Crystal	Symmetry	Case	Functional	Remark	Result	measured
tetragonal SrCdBiF	P4/nmm, No. 129	-	LDA	-	mh* (harmonic average over directions) 0.358 m₀	-
monoclinic MnBiS3	C2/m, No. 12	-	rev-vdW-DF2	doubtful	mh* (harmonic average over directions) 0.901 m₀	-
tetragonal ordered W0.5Mo0.5O3	P4cc, No. 103	-1.5% (001) biaxial strain	LDA	doubtful	mh* (harmonic average over directions) 1.081 m₀	-
trigonal Zr3Si5C8	P3m1, No. 156	ε = +2% along [0001], all other strain components zero	LDA	-	mh* (harmonic average over directions) 0.350 m₀	-
rhombohedral Mg2SnGeO6	R3, No. 146	-	PBEsol	doubtful	mh* (harmonic average over directions) 1.857 m₀	-
orthorhombic Pb2SbTaO6	Amm2, No. 38	-	PBEsol	-	mh* (harmonic average over directions) 0.480 m₀	-
cubic Cs2CuBiF6	Fm-3m, No. 225	-	PBEsol+D3(BJ)	-	mh* (harmonic average over directions) 1.042 m₀	-
tetragonal ordered Hf0.5Zr0.5O2	P4/mmm, No. 123	at 2 GPa	PBE	doubtful	mh* (harmonic average over directions) 0.715 m₀	-
SnPt2S6	P-31m	+2% biaxial strain in the (0001) plane	rev-vdW-DF2	-	mh* (harmonic average over directions) 0.586 m₀; strain energy 9.042 meV atom⁻¹; mean in-plane stress σ∥ (positive = tensile) 3.421 GPa	-
tetragonal Ge2Si	I-4m2, No. 119	under biaxial strain of +2% in the (110) plane, other dimensions fixed	PBEsol	-	mh* (harmonic average over directions) 0.070 m₀; strain energy 9.388 meV atom⁻¹; mean in-plane stress σ∥ (positive = tensile) 3.307 GPa	-
beta-BiAsO4	-	+2% (001) biaxial strain	PBE	-	mh* (harmonic average over directions) 1.148 m₀; strain energy 6.642 meV atom⁻¹; mean in-plane stress σ∥ (positive = tensile) 4.142 GPa	-
trigonal ordered Hg0.5Zn0.5S	P3m1, No. 156	-	PBE	-	mh* (harmonic average over directions) 0.172 m₀	-
hexagonal KAs4O6I	P6/mmm, No. 191	-	PBE	-	mh* (harmonic average over directions) 1.095 m₀	-
monoclinic TiCl4	P2/c, No. 13	-	GLLB-SC	doubtful	mh* (harmonic average over directions) 1.457 m₀	-
tetragonal Li4AgI5	I4/mmm, No. 139	-	vdW-DF-cx	-	mh* (harmonic average over directions) 0.426 m₀	-
tetragonal ordered Ge0.5Si2.5N4	I-4, No. 82	under biaxial strain of +3% in the (110) plane, other dimensions fixed	PBE	doubtful	mh* (harmonic average over directions) 1.329 m₀; strain energy 31.02 meV atom⁻¹	-
15R-ZnS	-	applied [11-20]–[1-100] shear of +6.75%	PBE	-	mh* (harmonic average over directions) 0.441 m₀; strain energy 8.517 meV atom⁻¹; shear stress σs 2.061 GPa	unstrained ZnS (phase not stated): hole mass = 0.58 m_e (300 K, zincblende and wurtzite not distinguished)
TlBr	Pm-3m	on the lattice of TlCl	LDA	-	mh* (harmonic average over directions) 0.177 m₀	unstrained TlBr (cubic, Pm-3m): hole mass = 0.7 m_e (polaron)
orthorhombic Pb5MgS4Se2	Amm2, No. 38	-	LDA	-	mh* (harmonic average over directions) 0.240 m₀	-
rhombohedral TlBiSe2	R-3m, No. 166	-	PW91	doubtful: the gap is so narrow that the bands may be inverted	mh* (harmonic average over directions) 0.145 m₀	-
tetragonal Bi2VAsO8	I-4, No. 82	+0.8% (110) biaxial strain	PBE	doubtful	mh* (harmonic average over directions) 1.148 m₀	-
InGaN2	P3m1	-0.5% uniaxial strain along [0001]	GLLB-SC	-	mh* (harmonic average over directions) 0.259 m₀	-
ZrPtSe2Te2	-	nanosheet, in-plane εxx = εyy = +1.5%	PBEsol	-	mh* (harmonic average over directions) 0.638 m₀; strain energy 4.195 meV atom⁻¹; avg. in-plane σ2D (tension > 0) 1.109 N/m	-
monoclinic LaAlSi2O7	C2, No. 5	-	revPBE	doubtful	mh* (harmonic average over directions) 1.664 m₀	-
rhombohedral ordered GaP0.25As0.75	R3m, No. 160	-4.5% uniaxial strain parallel to [0001]	PBE	-	mh* (harmonic average over directions) 0.192 m₀; strain energy 19.58 meV atom⁻¹; uniaxial stress (tension positive) -5.955 GPa	-
orthorhombic Nb2O5	Pmmn, No. 59	+1.5% (010) biaxial strain	r2SCAN	-	mh* (harmonic average over directions) 2.123 m₀; strain energy 4.049 meV atom⁻¹; mean in-plane stress σ∥ (positive = tensile) 3.279 GPa	-
tetragonal HfZr2TiO8	I-42m, No. 121	-	r2SCAN	-	mh* (harmonic average over directions) 1.667 m₀	-
trigonal Hf2TiO6	P-3m1, No. 164	in the Hf2ZrO6 lattice	r2SCAN	-	mh* (harmonic average over directions) 0.703 m₀	-
Hf3SSe5	R3	+0.5% biaxial strain in the (0001) plane	rev-vdW-DF2	-	mh* (harmonic average over directions) 0.511 m₀; strain energy 0.478 meV atom⁻¹; mean in-plane stress σ∥ (positive = tensile) 0.694 GPa	-
cubic SrCaSn2O6	Fm-3m, No. 225	-	PBEsol	doubtful	mh* (harmonic average over directions) 0.975 m₀	-
tetragonal Cd2PbSSe2	I-4m2, No. 119	in the Cd2HgSSe2 lattice	r2SCAN	doubtful	mh* (harmonic average over directions) 0.867 m₀	-
monoclinic GaAlO3	Cm, No. 8	+3% (100) biaxial strain	WC	-	mh* (harmonic average over directions) 3.593 m₀	-